DFT results

1. amorphous InGaZnO4 with a low mass density of 5.53 g cm⁻³, Ga atom (bonded to 4 O; 3.62 Å from the defect) at interstitial H (charge -1; as H on metal; nearest metals Zn at 1.6 Å, Zn at 1.7 Å, In at 3.2 Å, In at 3.4 Å and Zn at 3.4 Å): DFT-r2SCAN (remark: such values missed their lab check; a learned potential made the glass; usually not the lowest form at this charge) quadrupole interaction constant C_Q of the ⁷¹Ga nucleus 20.3 MHz, electric field gradient asymmetry parameter 0.41